First-principles data

low-density a-InGaZnO₄ model with ρ = 5.24 g·cm⁻³, O atom (neighbours Zn at 2.04 Å (which has 4 O), In at 2.08 Å (5 O), In at 2.14 Å (5 O), In at 2.16 Å (6 O)), sample 4, generated by quenching, no defect introduced | HSE06 ΔSCF on r²SCAN geometries (remark: not checked against measurements; a learned potential made the glass) | O 1s chemical shift in binding energy, referenced to the average of all O sites in the defect-free film: -0.33 eV